We ran HSE06 on Mn_Sr in Aurivillius-phase strontium bismuth tantalate (Cmc21) and found that its distance from the Mn atom to its nearest neighbour, O (charge +1) is 1.93 Å, its displacement of the Mn atom from the lattice site (charge +1) is 0.97 Å, its distance from the Mn atom to its nearest neighbour, O (charge 0) is 2.19 Å and its displacement of the Mn atom from the lattice site (charge 0) is 0.42 Å.